r²SCAN run on CoPtO2 (space group R-3m) (remark: not checked against measurements) finished: Co d contribution to the projected density of states at the Fermi level = 3 %, Pt s-state weight in the summed PDOS at E_F = 11 %, Pt p contribution to the projected density of states at the Fermi level = 3 %, Pt d contribution to the projected density of states at the Fermi level = 78 %, O p contribution to the projected density of states at the Fermi level = 4 %